Computed values

With r2SCAN + SOC, we obtain for cubic Al2Ni6Y3 in Im-3m (relaxed using the r2SCAN functional) a mean Fermi velocity of 2.70 ×10⁵ m/s.
With r2SCAN + SOC, we obtain for LuNiBC in P4/nmm (r2SCAN structure) a mean Fermi velocity of 5.93 ×10⁵ m/s.
With HSE06, we obtain for orthorhombic Al2Ca3Si2 in Immm (r²SCAN geometry, a < b < c setting) a mean Fermi velocity of 6.04 ×10⁵ m/s.
With PBEsol, we obtain for orthorhombic PbSr in Cmcm (after r2SCAN structural relaxation, unit cell with c < a < b) a mean Fermi velocity of 5.80 ×10⁵ m/s.
With PBEsol, we obtain for cubic ZrAs (zirconium monoarsenide) in Fm-3m (relaxed using the r2SCAN functional) (remark: the lattice has imaginary phonons at 295 K in one or more functionals) a mean Fermi velocity of 7.45 ×10⁵ m/s.
With HSE06, we obtain for tetragonal AlZr2 in I4/mcm (relaxed using the r2SCAN functional) a mean Fermi velocity of 4.42 ×10⁵ m/s.
With HSE06, we obtain for oP10-chromium tetraboride (after r2SCAN structural relaxation, unit cell with c < a < b) a mean Fermi velocity of 5.03 ×10⁵ m/s.
Calculations on orthorhombic NiSrGe2 in Cmcm (after r2SCAN structural relaxation, unit cell with c < a < b) with PBEsol yield a mean Fermi velocity of 5.53 ×10⁵ m/s.
With LAK, we obtain for hexagonal InMg3 in P6_3/mmc (relaxed using the r2SCAN functional) a mean Fermi velocity of 10.6 ×10⁵ m/s.
Calculations on B2 IrSc (relaxed using the r2SCAN functional) with PBEsol yield a mean Fermi velocity of 7.11 ×10⁵ m/s.
With r2SCAN, we obtain for orthorhombic Bi4Ba3Li4 in Immm (r²SCAN geometry, a < b < c setting) (remark: without dispersion, so weakly bound layers or chains may lie too far apart) a mean Fermi velocity of 4.00 ×10⁵ m/s.
With HSE06, we obtain for orthorhombic copper monosulfide (r²SCAN geometry, a < b < c setting) a mean Fermi velocity of 6.27 ×10⁵ m/s.
With r2SCAN + SOC, we obtain for hexagonal AlNiY in P-62m (relaxed using the r2SCAN functional) a mean Fermi velocity of 4.03 ×10⁵ m/s.
Calculations on monoclinic Bi4I in C2/m (relaxed using the r2SCAN functional, b the shortest axis and a the longest) with PBEsol (remark: without dispersion, so weakly bound layers or chains may lie too far apart) yield a mean Fermi velocity of 4.79 ×10⁵ m/s.
With PBEsol, we obtain for Ta2N in P-31m (r2SCAN structure) a mean Fermi velocity of 5.21 ×10⁵ m/s.
With r2SCAN + SOC, we obtain for orthorhombic GaCu2Ca2 in Immm (r²SCAN geometry, a < b < c setting) a mean Fermi velocity of 6.66 ×10⁵ m/s.